DFT results

Compound & Space group & Case & Method & Remark & Result \\
\hline
ordered GeTe$_{0.5}$S$_{0.5}$ & P2$_1$/m, No. 11 & - & r2SCAN + spin-orbit coupling & The undoped crystal's own electrons and holes change the coefficient by 10 μV/K or more up to 10¹⁸ per cm³ at 600 K and up to 10¹⁹ at 900 K, and the second set's often at heavier doping and lower temperature too. Those values hang on the gap, and on giving electrons and holes the same relaxation time. r2SCAN usually makes a gap too narrow. HSE06 gives these bands a gap of 0.83 eV & σ/τ at zero doping and T = 300 K 2.9e-05 ×10¹⁸ per Ω m s; σ/τ at zero doping and T = 600 K 0.027 ×10¹⁸ per Ω m s; σ/τ at zero doping and T = 900 K 0.42 ×10¹⁸ per Ω m s \\
ordered Ba$_{1.5}$Ca$_{0.5}$Sn & Ibam, No. 72 & calculated at 600 K & DFT-r2SCAN & - & grain-interior phonon thermal conductivity parallel to a at 100 nm grain size 0.37 W/mK; lattice thermal conductivity κ$_L$ of an individual 100 nm crystallite along the b axis 0.42 W/mK; lattice thermal conductivity along the c axis within a single 100 nm grain 0.52 W/mK \\
Mg$_2$TiSiN$_4$ & Pmn2$_1$, No. 31 & calculated at 600 K & DFT-r2SCAN & - & lattice thermal conductivity (k$_L$) 22 W/mK; lattice thermal conductivity κ$_l$ in the absence of isotopic disorder 22 W/mK; phonon thermal conductivity for a grain size of 100 nm 13 W/mK; lattice thermal diffusivity α$_L$ 6.8 mm²/s; ρc_v 3.20 MJ/(m³ K); C$_v$-weighted anharmonic phonon linewidth as % of frequency 1.1 \\
bismuth(III) iodide & P$\bar{3}$1m, No. 162 & - & r2SCAN+rVV10 and r2SCAN & - & vibrational frequency with the highest IR intensity 81 1/cm; absolute infrared intensity of the most intense band 429 km/mol; total infrared absorption intensity 544 km/mol; highest LO frequency of the IR-active modes 151 1/cm \\
La$_2$Rh$_2$In & P4/mbm, No. 127 & - & DFT-r2SCAN & - & 298 K rms displacement ⟨u_c²⟩^(1/2) of lanthanum atoms 0.101 Å; rms thermal displacement of La atoms normal to the c axis at 298 K 0.101 Å; 298 K rms displacement ⟨u_c²⟩^(1/2) of rhodium atoms 0.131 Å; rms thermal displacement of Rh atoms normal to the c axis at 298 K 0.149 Å; 298 K rms displacement ⟨u_c²⟩^(1/2) of indium atoms 0.128 Å; rms thermal displacement of In atoms normal to the c axis at 298 K 0.101 Å \\
hexagonal Cs1 O2 Sm1 & P6_3/mmc, #194 & at 600 kelvin & DFT-r2SCAN & - & lattice contribution to the thermal conductivity parallel to a 3.3 W/mK; lattice thermal conductivity along [010] 3.3 W/mK; c-axis lattice thermal conductivity 2.0 W/mK \\
Zn2TeSe & R3m & - & r2SCAN and r2SCAN+rVV10 & - & static dielectric constant ε$_0$ 10.1 \\
Ba$_4$HfO$_6$ & R$\bar{3}$c, No. 167 & Hf 4f core level, reference: hafnium, in space group 194 & DFT-r2SCAN & - & binding energy below the valence band edge 13.72 eV; core-electron binding energy shift (ΔCEBE) -0.48 eV; core-level shift in the initial-state approximation -2.35 eV; screening contribution to the core-level shift 1.86 eV \\